First-principles data

When RuF5 on Ru(0001) with 11.8 preadsorbed F atoms per nm² (A = 1.02 nm²) is calculated with r²SCAN+rVV10//rev-vdW-DF2 (remark: the same calculation in rev-vdW-DF2 missed its lab check on clean surfaces; an adsorbed state may be short-lived), the energy of adsorption (negative = exothermic) is -0.86 eV and the E_ads − E_ads(clean surface), positive if weaker is 4.06 eV.
We ran rev-vdW-DF2 on CoCl2 adsorbed on the mixed aluminum/cobalt-terminated (110) face of CoAl already covered with 3.3 CH3CH(CH2)CH3 species per square nanometer (A = 0.91 nm²) (remark: this method missed its lab check on clean surfaces) and found that its energy of adsorption (negative = exothermic) is -3.01 eV.